Simulation summary

We ran r²SCAN on the (100) surface of ZrNbSb (Pnma) (14.7 Å film) and found that its density of states within about 0.2 eV of the Fermi level is 0.643 states/eV per atom.